Computed values

| crystal | symmetry | method | result |
|---|---|---|---|
| HfPd4Pt3 | Immm | DFT-r2SCAN | states at Fermi level with spin-orbit coupling 0.68 per eV per atom |
| cubic Sc6Al2N | Fm-3m | DFT-r2SCAN | volume 19.4 Å³ per atom |
| triclinic Li6Co2O7 | P-1 | r²SCAN+U | Neel temperature 20 K; mean field temperature 43 K; Curie Weiss temperature -0.94 K; magnon bandwidth 32 meV; fastest magnon speed 7.8 km/s; slowest magnon speed 2.3 km/s |
| TaNi7Pt4 | P-1 | DFT-r2SCAN | nearest neighbours (Ni–Pt) 2.52 Å; nearest neighbours (Ni–Ni) 2.55 Å; nearest neighbours (Ta–Ni) 2.56 Å |